Computed values

* Pt(MeCp)Me3 adsorbed on amorphous Al2O3 with 7.2 F per nm², coverage 0.90 per nm², intact: r²SCAN+rVV10 (remark: not checked against measurements; one small patch, and a learned potential made the glass; the surface is metastable, as it has a lower form) adsorption energy (negative if bound) -1.16 eV
* amorphous SiO2 with an amorphous HfO2 overlayer, O atom (bonded to 1 H at 0.97 Å and 3 Hf at 2.15 to 2.33 Å; bonded to the added H; 4.4 Å into the amorphous HfO2 from the interface) at interstitial H (charge +1; 4.6 Å into the amorphous HfO2 from the interface) in a stack: HSE06 ΔSCF (remark: atoms' shifts narrowly missed their lab check; one small model of the interface) core-level O 1s binding-energy shift (relative to the same atom without the defect) 2.55 eV
* amorphous Si2N2O with 1.7 NH2, 3.4 OH and 3.4 NH per nm², reaction O-H* + HfCl4 → O-HfCl3* + HCl at a full inhibitor layer of (dimethylamino)trimethylsilane (bound by SiMe3(NMe2) + H* → SiC3H9* + C2H7N; 2.5 per nm²), less one molecule per cell,, 1.18 nm² cell, gas at 10 Pa: transition-state theory on HSE06-D3(BJ)//r²SCAN+rVV10 (remark: not checked against measurements; its edge-sharing tetrahedra may be unusually reactive; no saddle was found; one patch of a glass that a learned potential made; the products lie above the transition state; the slab has a lower form; with estimated vibrations) log10 of the reaction probability per collision (250 °C) 0.0
* a-Ga2O3, O atom (bonded to 3 Ga; 3.70 Å from the defect) at interstitial H (charge +1; as a hydroxyl; nearest metals Ga at 2.4 Å, Ga at 2.5 Å, Ga at 2.8 Å, Ga at 3.3 Å and Ga at 3.3 Å): HSE06 on r²SCAN geometries (remark: such values missed their lab check; a learned potential made the glass; includes a lasting rearrangement of the glass) quadrupole coupling C_Q of ¹⁷O 5.20 MHz
* c-silicon, substitutional iridium atom (IrSi), neutral, 1 unpaired electron: PBEsol (partly with r²SCAN force constants) + T-matrix (remark: not checked against measurements; leaves out scattering by the defect's spin or reorientation; rough, as its electronic state depends on the k-points) resonant phonon-scattering frequency 1.8 THz
* proton-coupled electron transfer [WO(OH)2(H2O)3]⁺ + e⁻ + H⁺ → [W(OH)3(H2O)3]⁺ in water: ωB97M-V/SMD//B3LYP-D4 with no outer waters (remark: this method missed its lab check; the method's mean absolute error on like measurements is 0.49 V) standard reduction potential vs SHE -0.61 V
* Co(0001) (clean surface), ordered monolayer of the phosphonic acid C11H25O4P (R-PO(OH)2 → RPO3H* + ½ H2, R = 11-hydroxyundecyl), 3.17 molecules per nm², 1 per cell: rev-vdW-DF2 (remark: not checked against measurements) reaction energy per molecule (from the uncoated surface and the gas, negative if favourable) -2.58 eV, reaction energy per area (from the uncoated surface and the gas, negative if favourable) -8.2 eV/nm², work function of the uncoated surface 5.22 eV
* Al2La (Fd-3m), La vacancy: PBEsol + transition-state theory with r²SCAN vibrations (remark: the same calculation in r2SCAN missed its lab check on diffusion in compounds) log10 of the defect's own diffusion coefficient in cm²/s at 300 °C -9.0
* Si4O5N2 on Si(001), Si dangling bond (backed by three Si, a centre of the Pb family) near the interface, 0.9 Å into the Si from interface 1, Fermi level at the VBM of Si, against H2 molecules: r2SCAN meta-GGA (remark: one site in one model; not checked against measurements) formation energy from the H-passivated site (charge 0) 0.87 eV, formation energy from the H-passivated site (charge -1) 1.70 eV
* gas-phase reaction WO2F → WO2 + F: a collision-limit estimate on ωB97M(2)//PBE0-D3(BJ) with Lindemann falloff (remark: not checked against measurements) log10 of an upper bound on the rate constant in s⁻¹ (300 °C, in 100 Pa of N2) -40.2
* atomic H adlayer on Ru(10-15), 1.35 nm² cell: optB88-vdW//rev-vdW-DF2 mean formation energy per adsorbate (0.7 per nm², against H2(g)) -0.56 eV, mean formation energy per adsorbate (3.0 per nm², against H2(g)) -0.60 eV, mean formation energy per adsorbate (5.9 per nm², against H2(g)) -0.57 eV, mean formation energy per adsorbate (8.9 per nm², against H2(g)) -0.52 eV, mean formation energy per adsorbate (11.8 per nm², against H2(g)) -0.49 eV, mean formation energy per adsorbate (14.8 per nm², against H2(g)) -0.47 eV
* interstitial Cu in amorphous Ta3N5, charge +1, mean over cells: RPA on r²SCAN's orbitals (remark: not checked against measurements; a learned potential made the glass; a lower path may be missing; from 1 of 2 cells) change from r2SCAN in the barrier to migrate 10 Å from its lowest site 0.01 eV